Computed values

compound  system  theory  remark  core-level Ti 2p3/2 binding-energy shift (relative to the substrate's own line) [eV]
clean C54-TiSi2(001)  surface Ti atom (bonded to 7 Si, and to O of the adsorbate; 0.1 Å below the adsorbate-free surface's top heavy atom) beside reacted O3 (split into 3 × O (on Si and Ti)), areal coverage of 0.64 per square nanometer  PBEsol ΔSCF on r2SCAN+rVV10 geometries  its lab check passed, but had no case like this; the thin slab distorts; the surface is metastable, as it has a lower form; other products may be lower  0.37
pristine TiN (100) facet  surface Ti atom (bonded to 5 N, and to N of the adsorbate; 0.1 Å above the adsorbate-free surface's top heavy atom) beside the adsorbed product of the step HfCp(NMe2)3 → Hf(C5H5)(NMe2)2* + NMe2*, areal coverage of 0.86 per square nanometer  RPBE ΔSCF on r2SCAN+rVV10 geometries  its lab check passed, but had no case like this; the program warned about the relaxation's electronic state; the product may have lower forms  0.41